Computed values

The band of the C-C stretch of CH2 bonded to two C (mixed with the bend of CH bonded to two C and Ir; rock of CH2 bonded to two C; the 3rd highest in wavenumber of 4 such; one mode per cell) at the reacting site after the step O-H* + Ir(EtCp)(cod) → O-Ir(cod)* + EtCpH (cod = 1,5-cyclooctadiene) on OH-terminated α-cristobalite SiO2(101) with 4.9 single Si-OH groups per nm² (in-plane cell area of 1.6 nm²) was studied in PBEsol (remark: another conformer than in r2SCAN+rVV10; the product may have lower forms), where its average length of the stretching bonds equals 1.525 Å. Within PBEsol, the band of the symmetric Si-O stretch of O bonded to C and Si (the higher in wavenumber of 2 such; one mode per cell) at the reacting site after the step Si-H* + SiPh(OMe)3 → Si-SiPh(OMe)2* + MeOH on H-terminated Si(100)-(2×1) (one H per dimer atom) (in-plane cell area of 1.2 nm²) (remark: the product may have lower forms) is found to have an average length of the stretching bonds of 1.654 Å. The band of the Si-N stretch of NH2 bonded to Si (mixed with the motion of the slab's own bonds; one mode per cell) at the reacting site after the step N-HfCl2(NH2)* + NH3 → N-HfCl(NH2)2* + HCl (earlier: HfCl4 binds at N-H and loses Cl as HCl, then NH3 replaces the grafted group's Cl with NH2, releasing HCl) on β-Si3N4(0001) functionalized with NH2 at 6.0/nm² and NH at 6.0/nm² (in-plane cell area of 1.5 nm²) was studied in rev-vdW-DF2 (remark: the product may have lower forms), where its average length of the stretching bonds equals 1.746 Å. Within rev-vdW-DF2, the band of the O-H stretch of weakly hydrogen-bonded OH bonded to two Zn (one mode per cell) at the reacting site after the step O-H* + TiCl4 → O-TiCl3* + HCl on a-InGaZnO4 (6.9 OH/nm²) (in-plane cell area of 1.2 nm²) (remark: one small patch, and a learned potential made the glass; the product may have lower forms) is found to have an average length of the stretching bonds of 0.974 Å. Within rev-vdW-DF2, the band of the C-H stretch of CH bonded to two C and N (2 modes per cell) at the reacting site after the step SiH3(NiPr2) → SiH3* + NiPr2* on bare Mo(110) (1.1 nm² cell) (remark: the product may have lower forms) is found to have an average length of the stretching bonds of 1.133 Å. The band of the C-H stretch of CH3 bonded to three Ru (the higher in wavenumber of 2 such; one mode per cell) at the reacting site after the step AlMe3 → AlMe2* + Me* on Ru(0001), with a quarter layer of O in hcp hollows (2×2) (1.0 nm² cell) was studied in PBEsol (remark: the product may have lower forms), where its average length of the stretching bonds equals 1.111 Å.